Task: estimate the PBEsol result for a F_C center in cubic diamond (C) (charge state +1) (remark: from a small supercell, whose images affect the defect strongly).
Answer: minimum principal value of the onsite force-constant tensor Φii of the fluorine atom 5.7 eV/Å², on-site force constant of F along the intermediate principal axis 8.2 eV/Å² and F self-force constant along the stiffest principal axis 8.2 eV/Å²

Q: What does PBEsol give for a F_C center in 4H-SiC (4H polytype, hexagonal (h) C site, neutral, 1 unpaired electron, F relaxed off the site) (remark: from a small supercell, whose images affect the defect strongly; rough, as an atom is too loosely held to be harmonic)?
A: The minimum principal value of the onsite force-constant tensor Φii of the fluorine atom is 1.8 eV/Å², the on-site force constant of F along the intermediate principal axis is 5.0 eV/Å² and the F self-force constant along the stiffest principal axis is 13.0 eV/Å².

Task: estimate the r2SCAN result for a F_P center in zinc-blende AlP (charge state 0, optimized geometry with off-center F, similar to an interstitial-vacancy complex).
Answer: minimum principal value of the onsite force-constant tensor Φii of the fluorine atom 2.6 eV/Å², on-site force constant of F along the intermediate principal axis 3.4 eV/Å² and F self-force constant along the stiffest principal axis 11.3 eV/Å²

Q: What does r2SCAN give for F on P's site in zinc-blende BP in F-43m (charge +1, 1 unpaired electron, F relaxed off the site)?
A: The minimum principal value of the onsite force-constant tensor Φii of the fluorine atom is 3.1 eV/Å², the on-site force constant of F along the intermediate principal axis is 3.2 eV/Å² and the F self-force constant along the stiffest principal axis is 18.1 eV/Å².

Task: estimate the HSE06 result for a F_i center in zinc-blende GeSi (ordered host, defect in charge state -1).
Answer: minimum principal value of the onsite force-constant tensor Φii of the fluorine atom 4.0 eV/Å², on-site force constant of F along the intermediate principal axis 4.0 eV/Å² and F self-force constant along the stiffest principal axis 5.7 eV/Å²

Q: What does r2SCAN give for a F_N center in cubic BN (charge state +1, 1 unpaired electron) (remark: rough, as an atom is too loosely held to be harmonic)?
A: The minimum principal value of the onsite force-constant tensor Φii of the fluorine atom is 5.2 eV/Å², the on-site force constant of F along the intermediate principal axis is 5.2 eV/Å² and the F self-force constant along the stiffest principal axis is 7.8 eV/Å².

Q: What does r2SCAN give for a F_i center in beta-Ga2O3 in C2/m, no. 12 (charge state -1)?
A: The minimum principal value of the onsite force-constant tensor Φii of the fluorine atom is 7.4 eV/Å², the on-site force constant of F along the intermediate principal axis is 13.7 eV/Å² and the F self-force constant along the stiffest principal axis is 15.8 eV/Å².

Q: What does HSE06 give for F on Sb's site in zinc-blende GaSb in F-43m (neutral, F relaxed off the site, like an interstitial beside a vacancy) (remark: from a small supercell, whose images affect the defect strongly)?
A: The minimum principal value of the onsite force-constant tensor Φii of the fluorine atom is 1.5 eV/Å², the on-site force constant of F along the intermediate principal axis is 2.3 eV/Å² and the F self-force constant along the stiffest principal axis is 4.4 eV/Å².

Task: estimate the HSE06 result for F on O's site in rutile SnO2 in P42/mnm (charge +1).
Answer: minimum principal value of the onsite force-constant tensor Φii of the fluorine atom 3.2 eV/Å², on-site force constant of F along the intermediate principal axis 6.4 eV/Å² and F self-force constant along the stiffest principal axis 11.6 eV/Å²